Q: What does DFT (PBEsol) give for the band of the twist of CH2 bonded to C and O (mixed with the rock of CH3 bonded to C; 3 modes per cell) at the reacting site after the step O-H* + Hf(OEt)4 → O-Hf(OEt)3* + EtOH on α-cristobalite SiO2(101) surface with 4.9 single silanol groups per nm² (1.6 nm² cell) (remark: such values missed their lab check in r2SCAN+rVV10; the product may have lower forms)?
A: The harmonic vibrational frequency (intensity-weighted average) is 1250 cm^-1.

Task: estimate the DD-PBE0 on HSE06 geometries result for the H_i-H_i associate in alpha-quartz GeO2 (P3121, #152) (charge +1, spin 1/2, about C1 symmetry, nucleus: Ge with 4 O at 1.74 to 2.19 Å, with the most spin) (remark: this charge is never the stable one).
Answer: CQ(⁷³Ge) -65.5 MHz and site spin magnetisation (Voronoi-cell integration) 0.483 electrons

Task: estimate the DFT (r2SCAN) result for an O atom (bonded to 3 In and 1 Ga; 3.13 Å from the defect) at an O vacancy holding one H (charge -1; as H on metal; the missing O was bonded to 2 In and 2 Zn; nearest metals Zn at 1.7 Å, Zn at 1.9 Å, In at 2.4 Å, Zn at 2.5 Å and Ga at 3.2 Å) in amorphous 3:1:1 indium-gallium-zinc oxide (remark: such values missed their lab check; a learned potential made the glass; it may ionize in a larger cell; metals trap two of the electrons, and in HSE06 such forms are almost never as stable as charge +1; includes a lasting rearrangement of the glass; the sign means little, as η is near 1).
Answer: nuclear quadrupole coupling constant C_Q of ¹⁷O 2.74 MHz and quadrupole asymmetry parameter η 0.98

Q: What does RPBE on r²SCAN geometries give for Mg on Ru's site in amorphous Ru80P20 (mean over sites) (remark: not checked against measurements; a learned potential made the glass)?
A: The substitution energy relative to bulk Mg and bulk Ru is -0.26 eV.

Task: estimate the r²SCAN+rVV10 result for the reaction MeOH → OMe* + H* (dissociative adsorption) on GaAs(110) clean surface (1.35 nm² cell).
Answer: R(H-As) in the transition-state geometry, new bond 1.69 angstrom, R(O-Ga) in the transition-state geometry, new bond 1.89 angstrom, transition-state interatomic distance of the H–O bond broken in the reaction 1.47 angstrom and lower bound on the imaginary mode frequency at the first-order saddle point 716 cm^-1

Task: estimate the DFT (r2SCAN) result for a Zn atom (neighbours O at 1.90, 1.91 and 2.00 Å; nearest metal Zn at 3.03 Å; 2.76 Å from the defect) at an O vacancy (charge +2; the missing O was bonded to 3 In and 1 Zn; nearest metals In at 2.3 Å, In at 2.4 Å, In at 2.7 Å, Zn at 2.8 Å and Zn at 3.2 Å) in amorphous In-Zn-O with In:Zn = 1:5 (remark: not checked against measurements; a learned potential made the glass; without the cell's charged background, about 0.2 eV higher per unit of positive charge; with the core hole its sign may differ).
Answer: initial-state Zn 1s binding energy relative to the average for zinc in the defect-free film 1.07 eV and initial-state Zn 1s core-level shift (CLS) from the same atom's binding energy in the pristine structure 0.56 eV

Task: estimate the optB88-vdW//rev-vdW-DF2 result for the CH2/Ir(100) adsorption system (remark: the same calculation in rev-vdW-DF2 missed its lab check).
Answer: formation energy relative to CH4(g) and H2(g) 0.35 eV

Task: estimate the PBEsol (partly with r²SCAN force constants) + T-matrix and Boltzmann transport result for the point defect Cu_Si in 4H-SiC (4H polytype, hexagonal (h) Si site, charge -2, 1 unpaired electron, no free-carrier scattering, 1e20 defects/cm³) (remark: the same calculation in r2SCAN missed its lab check on dopants that give free carriers; the defect's scattering is probably a little low; leaves out scattering by the defect's spin or reorientation; rough, as its electronic state depends on the k-points; sensitive to a small gap between the defect's levels).
Answer: phonon thermal conductivity normal to the c-axis at 300 K 144 W/(m K) and lattice contribution to the thermal conductivity in the c direction at 300 K 134 W/(m K)

Q: What does DD-r²SCAN give for Fe on Ga's site next to Sn on Ga's site in β-Ga2O3 (C2/m) (in its lowest form at each charge) (remark: the supercell may bias an open shell's anisotropy; not checked against measurements)?
A: The slope of the defect formation energy versus biaxial strain in the (001) plane (tensile positive) for charge state 0 is -199 meV/% and the strain derivative of the defect formation energy under uniaxial tension along [100], charge state 0 is -32 meV/%.

Q: What does DD-PBE0 on HSE06 geometries give for the Sr_Hf-V_O associate in m-HfO2 (charge +1, spin 1/2, on the O site with 3 Hf at a mean 2.08 Å, about C1 symmetry, nucleus: Hf with 7 O at 2.06 to 2.24 Å, 3.54 Å from the atom with the most spin) (remark: this charge is never the stable one)?
A: The site spin magnetisation (Voronoi-cell integration) is -0.002 electrons.

Task: estimate the r²SCAN-D4/SMD//B3LYP-D4 with no outer waters result for the formation of [Ge(C4H5O5)(OH)3] and H2O from [Ge(OH)4] and C4H6O5 in aqueous solution (ligand, in any protonation state: L-malate) (remark: not checked against measurements, and ωB97M-V/SMD's mean absolute error on binding constants is 9.3 log units).
Answer: base-10 logarithm of the equilibrium constant at 25 °C -2.6

Task: estimate the r²SCAN+rVV10 result for the band of the Ga-O stretch of OH bonded to Ga and Mo (one mode per cell) at the reacting site before the step O-H* + O-MoO2Cl* → (O)2MoO2* + HCl (earlier: MoO2Cl2 binds at O-H and loses Cl as HCl) on amorphous InGaZnO4 with 6.9 OH per nm² (1.2 nm² cell) (remark: not checked against measurements; one small patch, and a learned potential made the glass).
Answer: out-of-plane IR intensity per cell 19 km/mol

Task: estimate the ωB97X-D3(BJ) result for the activated complex in the gas-phase protolytic reaction PtCl2(CO)2 + CH3C(O)OH → Pt(CH3C(O)O)Cl(CO)2 + HCl (singlet path, step 1 of 2).
Answer: magnitude of ν_imag 62 cm^-1 and q_Hirshfeld (first reactant fragment) -0.07 e

Q: What does r²SCAN+rVV10//rev-vdW-DF2 give for the reaction 1/2 [RhCl(CO)2]2(g) + 1/4 Si2H6(g) → Rh(s) + 1/2 SiCl2(g) + 2 CO(g) + 3/4 H2(g) (remark: this method missed its lab check, putting depositions too far uphill)?
A: The Gibbs free energy of reaction at 200 °C and 1 bar partial pressure of each gas is 0.03 eV, the Gibbs free energy of reaction at 300 °C and 1 bar partial pressure of each gas is -0.31 eV and the Gibbs free energy of reaction at 400 °C and 1 bar partial pressure of each gas is -0.64 eV.

Q: What does HSE06 on r²SCAN geometries give for an O atom (of a hydroxyl; neighbours Ga at 1.87 Å (which has 4 O), Ga at 1.96 Å (6 O); H at 0.976 Å; 0.98 Å from the defect) at interstitial H (charge +1; as a hydroxyl; nearest metals Ga at 2.4 Å, Ga at 2.5 Å, In at 3.0 Å, Ga at 3.2 Å and Ga at 3.3 Å) in amorphous In-Ga oxide (In:Ga = 1:2) (remark: such values missed their lab check; a learned potential made the glass; includes a lasting rearrangement of the glass)?
A: The nuclear quadrupole coupling constant C_Q of ¹⁷O is 6.95 MHz and the quadrupole asymmetry parameter η is 0.68.

Q: What does RPBE on rescaled rev-vdW-DF2 geometries give for an adatom of carbon on the NiSi(010) surface terminated by a mixed nickel–silicon layer (axes b < a < c, 1.7 C atoms/nm², most stable site) (remark: the same calculation in rev-vdW-DF2 missed its lab check on pure metals)?
A: The Ead for CH4(g) → C(ad) + 2 H2(g) (Ead < 0 exothermic) is 2.08 eV.

Q: What does hybrid DFT (HSE06) give for an O atom (bonded to 3 Al at 1.79 to 1.93 Å; 2.5 Å from the defect's centre; 4.6 Å into the amorphous Al2O3 from the interface) at an O vacancy (charge 0; 4.3 Å into the amorphous Al2O3 from the interface) in a stack of Al2O3/Si(001) (remark: one small model of the interface)?
A: The ground-state intrinsic atomic orbital charge q_IAO of O is -0.89 e.

Q: What does DFT (PBEsol) give for substitutional Co on the Ru site of the Σ9(221)[1-10] symmetric tilt grain boundary in CsCl-type RuAl (1.25 solute atoms per nm²) (remark: not checked against measurements; the functionals disagree on the sign)?
A: The energy of segregation from the same kind of site in bulk RuAl to the most stable site (negative if bound) is 0.26 eV.

Task: estimate the HSE06-D3(BJ) on r²SCAN+rVV10 geometries result for one O atom on free-standing graphene with a single C vacancy whose 3 rim atoms are replaced by N (at the transition state for passing through) (remark: bonds of the sheet break open).
Answer: total spin magnetic moment 1 μ_B

Q: What does HSE06+D3(BJ) give for an O vacancy near the interface of an amorphous Al2O3 layer on a WSe2 monolayer (4.1 Å into the amorphous Al2O3 from interface 1, at a site bonded to 4 Al) (remark: one site in one model; one charge is only metastable; the glass itself may hold the carrier; includes a wider rearrangement of the stack; not converged with the cell's size; an unsure charge correction; a lower structure may be missing; this method missed its lab check; includes rebonding)?
A: The vertical charge transition level (+1 → +2, at the charge-+1 geometry) above the valence band edge of monolayer WSe2 is 0.14 eV, the E_rel (q: +1 → +2, after the vertical transition) is 2.53 eV and the ΔQ (+2/+1) is 5.1 amu^½ Å.

Task: estimate the HISS result for the V_Ge-V_Ge associate in Ge (net spin 1 μB at charge -1 and 2 μB at charge -2) (remark: the spin is unsure; such values missed their lab check).
Answer: Eem^vert (e⁻ capture, initial q = -1) 0.43 eV, E_abs for electron photoemission to the conduction band from q = -2 (vertical) 0.64 eV, classical (Franck-Condon) emission energy for radiative hole capture at charge -2 0.42 eV and Franck-Condon photoionization energy for hole release from charge -1 0.63 eV

Task: estimate the HSE06 on r²SCAN geometries result for an O atom (bonded to 2 In and 1 Zn; 2.67 Å from the defect) at an O vacancy with one H 2.3 Å away (charge -1; as H on metal; the missing O was bonded to 1 In, 1 Ga and 1 Zn; the metals nearest to the vacant site are Ga at 1.6 Å, In at 1.8 Å, Zn at 2.6 Å, Zn at 2.9 Å and Ga at 3.4 Å) in amorphous 2:1:1 indium-gallium-zinc oxide (remark: such values missed their lab check; a learned potential made the glass; metals trap two of the electrons, and in HSE06 such forms are almost never as stable as charge +1).
Answer: nuclear quadrupole coupling constant C_Q of ¹⁷O 3.50 MHz

Task: estimate the DFT (r2SCAN) result for an O atom (bonded to 3 In and 1 Zn; to 2 In and 1 Zn without the defect; 2.77 Å from the defect) at an O vacancy holding one H (charge +1; as H on metal; the missing O was bonded to 2 In and 2 Zn; nearest metals In at 1.9 Å, Zn at 2.0 Å, Zn at 2.4 Å, In at 2.6 Å and Ga at 3.5 Å) in amorphous In-Ga-Zn oxide (In:Ga:Zn = 5:1:3) (remark: not checked against measurements; a learned potential made the glass; without the cell's charged background, about 0.2 eV higher per unit of positive charge; with the core hole its sign may differ).
Answer: initial-state O 1s binding energy relative to the average for oxygen in the defect-free film -0.07 eV and initial-state O 1s core-level shift (CLS) from the same atom's binding energy in the pristine structure -0.04 eV

Q: What does PBEsol on HSE06 geometries give for the Al_Si-P_Si associate in zircon-type ZrSiO4 (charge +1, spin 1/2, about Cs symmetry, nucleus: Si with 4 O at 1.62 to 1.63 Å, 3.54 Å from the atom with the most spin, mean of 2 alike) (remark: the isotropic part lacks core polarization)?
A: The isotropic part of the ²⁹Si hyperfine tensor is 2.04 MHz and the silicon-29 dipolar hyperfine coupling constant (A∥ − A_iso)/2 is -0.17 MHz.